Nb2S5Se3W2 [Pm, no. 6] | HSE12s | average DOS within approximately ±0.4 eV of the Fermi level: 0.369 states/eV per atom
C5Nb4V [C2/m, no. 12] | optB88-vdW | average DOS within approximately ±0.4 eV of the Fermi level: 0.427 states/eV per atom
Al4C4PbV7 [Cm, no. 8], short dopant–dopant distance | r2SCAN | average DOS within approximately ±0.4 eV of the Fermi level: 0.489 states/eV per atom
CN5Ta5V [P3m1, no. 156], neutral missing tantalum atom (Va_Ta) (site 4 of 5), periodic cell with 48 atoms | PBEsol | average DOS within approximately ±0.4 eV of the Fermi level: 0.265 states/eV per atom
Al4Ru5Ti [P4/mmm, no. 123], neutral missing aluminum atom (v_Al) (site 2 of 2), periodic cell with 40 atoms | PBEsol | average DOS within approximately ±0.4 eV of the Fermi level: 0.766 states/eV per atom
Al4CuNi2Pt [P4mm, no. 99], substitutional zinc on the aluminum site (Zn_Al) (next to 6 Al and 8 Ni), 1 out of 16 | PBEsol | average DOS within approximately ±0.4 eV of the Fermi level: 0.360 states/eV per atom
Co2Si2Zr [I4/mmm, no. 139], substitutional manganese on the silicon site (Mn_Si), 1 out of 10 | PBEsol | average DOS within approximately ±0.4 eV of the Fermi level: 0.644 states/eV per atom | DOS spin polarization near EF: 1.31 % | total spin magnetic moment of the cell: 1.52 μB | largest on-site spin moment: 1.398 μB
ordered Mg0.2Zn0.8 [C2/m, no. 12] | r2SCAN | average DOS within approximately ±0.4 eV of the Fermi level: 0.291 states/eV per atom
Zr5SnGe2 [Fmmm], Al substituting for Ge, 1 in 8 | LDA | average DOS within approximately ±0.4 eV of the Fermi level: 1.000 states/eV per atom
ScIrNiIn [F-43m], neutral Ni-on-Sc antisite, 32-atom cell | r2SCAN | average DOS within approximately ±0.4 eV of the Fermi level: 0.582 states/eV per atom
BPt6SbSr2 [R-3m, no. 166] | HSE06 | average DOS within approximately ±0.4 eV of the Fermi level: 0.258 states/eV per atom
Ca2Cu9Sr [C2/m, no. 12] | MS1 | average DOS within approximately ±0.4 eV of the Fermi level: 0.415 states/eV per atom
Al2NbTi [P4/mmm, no. 123], substitutional hafnium on the niobium site (Hf_Nb), 1 out of 8 | rev-vdW-DF2 | average DOS within approximately ±0.4 eV of the Fermi level: 0.653 states/eV per atom
AlGa8Ni6 [R-3, no. 148] | TASK | average DOS within approximately ±0.4 eV of the Fermi level: 0.250 states/eV per atom
Au4BiIn4Sn3 [Pm, no. 6] | HSEsol | average DOS within approximately ±0.4 eV of the Fermi level: 0.366 states/eV per atom | ΔE_mix vs. R-3m AuInBi and R-3m AuInSn: 2.213 meV/atom
GeIr2SiTi2 [Pmn21, no. 31] | HSE06 | average DOS within approximately ±0.4 eV of the Fermi level: 0.502 states/eV per atom | ΔE_mix vs. Pnma TiIrSi and Pnma TiIrGe: 2.683 meV/atom
Cr2Pd9Sc [P4/mmm, no. 123], neutral palladium antisite on the scandium site (Pd_Sc), periodic cell with 48 atoms | mTASK (remark: not the ground state) | average DOS within approximately ±0.4 eV of the Fermi level: 0.970 states/eV per atom | DOS spin polarization near EF: 42.69 % | largest on-site spin moment: 3.946 μB
In14Ni3Pd3 [R3m, no. 160], substitutional platinum on the nickel site (Pt_Ni), 1 out of 6 | PBEsol | average DOS within approximately ±0.4 eV of the Fermi level: 0.258 states/eV per atom
CoIr2Sc3Sn3 [P-62m, no. 189] | r2SCAN | average DOS within approximately ±0.4 eV of the Fermi level: 0.433 states/eV per atom | DOS spin polarization near EF: -8.92 % | largest on-site spin moment: 0.834 μB
Cr3Nb3Ta [P6mm, no. 183] | MS-B86bl | average DOS within approximately ±0.4 eV of the Fermi level: 0.936 states/eV per atom
B8Ru6Ta7 [P6/m, no. 175], substitutional carbon on the boron site (C_B) (6-fold site), 1 out of 16 | r2SCAN | average DOS within approximately ±0.4 eV of the Fermi level: 0.389 states/eV per atom
D022 Al3Nb [I4/mmm, no. 139], substitutional tin on the aluminum site (Sn_Al) (site 1 of 2), 1 out of 27 | r2SCAN | average DOS within approximately ±0.4 eV of the Fermi level: 0.152 states/eV per atom
Se3Te4Y8Zn [R-3m, no. 166] | optB88-vdW | average DOS within approximately ±0.4 eV of the Fermi level: 0.459 states/eV per atom
S4Se3SiY8 [R-3m, no. 166], substitutional tellurium on the selenium site (Te_Se), 1 out of 6 | LDA | average DOS within approximately ±0.4 eV of the Fermi level: 0.374 states/eV per atom
V2Al3 [C2/m], neutral V-on-Al antisite (14-fold site), 30-atom cell | LDA | average DOS within approximately ±0.4 eV of the Fermi level: 0.646 states/eV per atom
AuFeSc2 [P4/mmm, no. 123], neutral missing iron atom (v_Fe), periodic cell with 32 atoms | r2SCAN | average DOS within approximately ±0.4 eV of the Fermi level: 0.520 states/eV per atom
AgLa8Sn2 [C2/m, no. 12] | BEEF-vdW | average DOS within approximately ±0.4 eV of the Fermi level: 1.342 states/eV per atom
Ag2Ba3 [R-3, no. 148] | HSE06 | average DOS within approximately ±0.4 eV of the Fermi level: 0.853 states/eV per atom
Cd5Ge2La8Mg [I4/mmm, no. 139] | PBEsol | average DOS within approximately ±0.4 eV of the Fermi level: 0.970 states/eV per atom | ΔE_mix vs. P4/mmm Mg3La4Ge and P4/mmm Cd3La4Ge: 1.773 meV/atom
Ag6CaGa4 [P-6m2, no. 187], substitutional cadmium on the gallium site (Cd_Ga) (9-fold site), 1 out of 12 | r2SCAN | average DOS within approximately ±0.4 eV of the Fermi level: 0.345 states/eV per atom
ZrNiGe2 [P4/nmm], neutral Zr vacancy, 32-atom cell | r2SCAN | average DOS within approximately ±0.4 eV of the Fermi level: 0.593 states/eV per atom
As3K2Mo3 [P-6m2, no. 187] | LDA | average DOS within approximately ±0.4 eV of the Fermi level: 0.533 states/eV per atom